## HgMn6S7 (mercury manganese sulfide) [I-4m2]
MACE-MPA-0 (machine-learned potential) results
elastic constant C44: 14.92 GPa
Poisson's ratio (Hill average): 0.374
longitudinal speed of sound in a polycrystal: 3.497 km/s
transverse speed of sound in a polycrystal: 1.567 km/s
elastic Debye temperature: 184.8 K

## Ti-Ru compound Ti5Ru3 [P4/mmm]
PET-OMAD-S (machine-learned potential) results
formation energy: -0.57 eV per atom

## La2ZnSi (lanthanum zinc silicide) [P4/mmm]
TM results
mean Fermi velocity: 3.333 10⁵ m/s

## PbSnMgTe3 (lead tin magnesium telluride) [C2/m], C2 order with 57% unlike pairs
AK13 results
remark: doubtful: a label or description may not fit the structure that was computed
onset of strong absorption (10 per μm): 1.461 eV
reflectance at 589 nm: 47.38 %
refractive index at 589 nm: 4.514
extinction coefficient at 589 nm: 1.978
refractive index at 193 nm: 1.643
extinction coefficient at 193 nm: 1.269

## K7In5Sb4O16 [P2]
DFT-r2SCAN results
remark: doubtful
electron effective mass: 1.85 electron masses

## Ta8N (tantalum nitride) [P42/mnm]
DFT-r2SCAN results
remark: without LO-TO splitting
highest zone-center phonon: 682 cm⁻¹

## Al4Ti3O12 [R-3]
DFT-r2SCAN results
remark: doubtful
electron effective mass: 2.26 electron masses

## W-Mo-Pd compound WMoPd4 [P4/mmm]
WC results
density of states within about 0.2 eV of the Fermi level: 0.762 states/eV per atom

## Ru-Fe-Co compound RuFeCo4 [Pmmm]
SevenNet-0 (machine-learned potential) results
bulk modulus: 252 GPa

## Ba2TiTaO6 (barium titanium tantalum oxide) [Fm-3m]
DFT-r2SCAN results
density: 7.470 g/cm³
mean distance to the nearest neighbour: 2.191 Å
lattice constant a: 8.108 Å
mean distance from the Ti site to its 6 nearest neighbours: 2.033 Å

## Ti2NbWC3 [Cm], -1.2% biaxial strain in the (001) plane
DFT-PBEsol results
remark: doubtful: the average over energy may be far from the value at the Fermi level itself, and can even change the other way
density of states within about 0.2 eV of the Fermi level: 0.365 states/eV per atom

## Ba3CaTa4Ir4 [I4mm], +0.8% uniaxial strain along [100]
DFT-PBEsol results
calculated band gap: 0.00 eV

## Pb2Y2ZnW2O12 [R-3], +1% biaxial strain in the (0001) plane
DFT-PBEsol results
volume: 12.6 Å³ per atom

## SnGeSi4 [P3m1]
AM05 results
remark: doubtful: it includes the strain energy of another functional's geometry
formation energy: 0.10 eV per atom

## Ta-Nb compound Ta5Nb4 [Fmmm], -2.25% uniaxial strain along [010]
optB88-vdW results
density of states within about 0.2 eV of the Fermi level: 1.426 states/eV per atom

## Mo-Pt compound Mo2Pt3 [P3m1], at 12 GPa
DFT-PBEsol results
volume: 14.5 Å³ per atom